Simulation summary

Mo3Nb2Si10 (space group Fmmm, #69), (001) surface plane, 11.4 Å thick by r2SCAN+SOC => electronic DOS in a window of about ±0.2 eV centered on the Fermi energy 0.370 states/eV per atom
AuNi (space group P4/nmm, #129), (001) surface plane, 6.9 Å thick by LDA => electronic DOS in a window of about ±0.2 eV centered on the Fermi energy 1.169 states/eV per atom, electron spin polarization in an energy window around E_F -65.44 %, maximum local spin moment 0.552 Bohr magnetons, magnetocrystalline anisotropy energy (positive for an easy axis) 0.347 meV per atom, MAE per unit area of the film (positive for easy axis) 2.845 mJ/m², orbital contribution to the magnetic moment of the most magnetic element 0.053 Bohr magnetons
PtCo, slab model of the (001) surface, ~7 Å thick, outermost Pt replaced by Pd by optPBE-vdW => electronic DOS in a window of about ±0.2 eV centered on the Fermi energy 1.073 states/eV per atom, electron spin polarization in an energy window around E_F -63.28 %, maximum local spin moment 1.839 Bohr magnetons
SrRuNiSi2 (space group I-4m2), (100) surface, 8.0 Å film by PBEsol => electronic DOS in a window of about ±0.2 eV centered on the Fermi energy 0.426 states/eV per atom